Simulation summary

trigonal BaCo₂(PO₄)₂ (P3̄)
functional: PBEsol+DMFT at 600 K with no U on the anions, paramagnetic, at long wavelengths
long-wavelength refractive index from DMFT: 1.657

rhombohedral LiRuF₆ (R3̄), u: 8.0, j: 1.2, double counting: following, bands: r2scan, kelvin: 1200, wavelength: 633
functional: r²SCAN+DMFT at 1200 K with U = 8 eV, J = 1.2 eV and no U on the anions, paramagnetic, at long wavelengths
long-wavelength refractive index from DMFT: 1.70